First-principles data

Nb4H3Se2S6 (P-6m2)
functional: r2SCAN+rVV10
ΔE_f: -1.02 eV atom⁻¹

Bi12ZrO20 (I23)
functional: r2SCANh
calculated E_g: 3.42 eV

CdSnP2 chalcopyrite
functional: a fit to the RPA's screening (on r2SCAN's bands)
range-separation parameter μ: 1.20 Å⁻¹

CuAlSiSe4 (I-4), temperature: 300
functional: r2SCAN
c-axis phonon thermal conductivity κ_ph at T = 300 K (Boltzmann transport equation, r²SCAN meta-GGA): 7.21 W/m-K

Li3MgZn (10-14) (R3m)
functional: r2SCAN
E_surf: 0.68 J/m2

Ca2Y2Al4O11 (Cm)
functional: r2SCAN
crystallographic density D_x: 4.36 g/cm³
E_compound − E_competing phases: 70 meV per atom
E_coh per atom: 6.47 eV atom⁻¹

BaMgTe2 (Pnma)
functional: HSE06
calculated direct band gap: 1.95 eV

Sr5Bi2Sb2 (Cmce)
functional: r2SCAN
ΔE_f: -1.16 eV atom⁻¹

Pb8U3Te5O32 (P-1)
functional: HSE06
volume per atom: 14.7 Å^3/atom

Zr2Se3 (C2/m)
functional: r2SCAN
intermediate principal plasma energy normalized to the largest: 0.98
total solar absorptance of a smooth, flat surface: 56 %
luminous transmittance in daylight (10 nm film): 63 %
plasmonic quality factor −ε_1/ε_2 at 633 nm: 0.00
R at 633 nm: 29 %
polarization-dependent reflectance difference (633 nm): 4 points

Zn2SnS4 (I-4)
functional: evGW0 from r2SCAN
minimum direct band gap (evGW0): 3.17 eV

BaPb3Te4 (Cmmm)
functional: r2SCAN+rVV10
ΔE_f: -0.87 eV atom⁻¹